orthorhombic Nb4GaC2 (space group Cmcm, no. 63), dilute Cr dopant; PBEsol; heat of solution of chromium on the niobium sublattice 0.66 eV; ΔH_sol(Cr on Nb site) at saturation 0.66 eV; ΔV per Cr-for-Nb substitution -5.4 Å3
tetragonal Nb4N5 (space group I4/m, no. 87), dilute Cr dopant; r2SCAN; heat of solution of chromium on the niobium sublattice -1.27 eV; ΔH_sol(Cr on Nb site) at saturation 0.37 eV; ΔV per Cr-for-Nb substitution -2.4 Å3; solute–vacancy binding energy of Cr substituting for Nb -0.01 eV